Simulation summary

Na4CuP2 in No. 166 / r²SCAN / enthalpy of formation -0.4 eV atom⁻¹
Sr4Al5Ga in No. 38 / PBEsol / enthalpy of formation -0.2 eV atom⁻¹